1. rhombohedral Na4Sc3PuS8 [No. 166]: r²SCAN closest Sc–S contact distance 2.61 Å, closest Pu–S contact distance 2.74 Å, closest Na–S contact distance 2.80 Å
2. monoclinic RbIF4 [No. 15]: r²SCAN closest I–F contact distance 2.03 Å, closest Rb–F contact distance 2.90 Å
3. orthorhombic Na3BaAs2 [No. 71]: r²SCAN+rVV10 nearest-neighbour spacing d(As–As) 2.47 Å, nearest-neighbour spacing d(Na–Na) 2.85 Å, closest Na–As contact distance 2.93 Å, closest Ba–As contact distance 3.38 Å
4. Y3Ru [Pnma]: r²SCAN closest Y–Ru contact distance 2.70 Å
5. cubic Sr2TiSnO6 [No. 225]: r²SCAN closest Ti–O contact distance 1.95 Å, closest Sn–O contact distance 2.04 Å, closest Sr–O contact distance 2.82 Å
6. LiTlSm2S4 [Cmcm]: r²SCAN+rVV10 closest Li–S contact distance 2.36 Å, closest Sm–S contact distance 2.77 Å, closest Tl–S contact distance 3.15 Å
7. tetragonal ordered BaIn3.5Al0.5 [No. 115]: r²SCAN nearest-neighbour spacing d(In–In) 2.84 Å, closest In–Al contact distance 2.91 Å, closest Ba–In contact distance 3.78 Å
8. Ba3Ni6V2O8(AsO4)4 [P1]: r²SCAN+U closest As–O contact distance 1.66 Å, closest V–O contact distance 1.66 Å, closest Ni–O contact distance 2.05 Å, closest Ba–O contact distance 2.90 Å
9. Y2Pd3PtGe4 [P-4m2]: r²SCAN closest Pd–Ge contact distance 2.41 Å, closest Pt–Ge contact distance 2.52 Å, closest Y–Ge contact distance 3.21 Å
10. monoclinic Rb6Au2OBr2 [No. 12]: r²SCAN+rVV10 closest Rb–O contact distance 2.71 Å, closest Rb–Br contact distance 3.33 Å, closest Rb–Au contact distance 3.43 Å
11. monoclinic Ca2Pd2In [No. 15]: r²SCAN closest Pd–In contact distance 2.70 Å, nearest-neighbour spacing d(Pd–Pd) 2.70 Å, closest Ca–Pd contact distance 3.04 Å
12. Ba2CuSnS5 [Cmc21]: r²SCAN+rVV10 closest Cu–S contact distance 2.23 Å, closest Sn–S contact distance 2.47 Å, closest Ba–S contact distance 3.06 Å
13. triclinic C10H20CuN2O4 [No. 1]: r²SCAN+rVV10 closest N–H contact distance 1.02 Å, closest H–C contact distance 1.09 Å, closest C–O contact distance 1.24 Å, closest Cu–O contact distance 1.93 Å
14. SrMg3Al [P21/m]: r²SCAN closest Mg–Al contact distance 2.83 Å, closest Sr–Al contact distance 3.36 Å
15. trigonal CsTlCeCl6 [No. 163]: r²SCAN+rVV10 closest Ce–Cl contact distance 2.63 Å, closest Tl–Cl contact distance 3.16 Å, closest Cs–Cl contact distance 3.41 Å
16. YHfRh [C2/m]: r²SCAN closest Hf–Rh contact distance 2.61 Å, closest Y–Rh contact distance 2.94 Å
17. Y2Ni2Al [Immm]: r²SCAN nearest-neighbour spacing d(Ni–Ni) 2.52 Å, closest Ni–Al contact distance 2.53 Å, closest Y–Ni contact distance 2.87 Å
18. triclinic Sr8In3 [No. 2]: r²SCAN closest Sr–In contact distance 3.38 Å
19. orthorhombic Y3Pd4Sn4 [No. 71]: r²SCAN closest Pd–Sn contact distance 2.70 Å, closest Y–Sn contact distance 3.13 Å, closest Y–Pd contact distance 3.18 Å
20. trigonal BaHg2F6 [No. 162]: r²SCAN closest Hg–F contact distance 2.31 Å, closest Ba–F contact distance 2.61 Å
21. monoclinic Sr7Ni [No. 15]: r²SCAN closest Sr–Ni contact distance 2.95 Å, nearest-neighbour spacing d(Sr–Sr) 4.14 Å
22. monoclinic Ca2PtGe [No. 11]: r²SCAN closest Pt–Ge contact distance 2.47 Å, closest Ca–Pt contact distance 2.91 Å, closest Ca–Ge contact distance 2.95 Å
23. tetragonal La2Bi [No. 139]: r²SCAN+rVV10 nearest-neighbour spacing d(La–La) 3.29 Å, closest La–Bi contact distance 3.39 Å
24. triclinic ZnGa5Al2 [No. 2]: r²SCAN closest Ga–Al contact distance 2.80 Å, nearest-neighbour spacing d(Ga–Ga) 2.80 Å, closest Zn–Ga contact distance 2.80 Å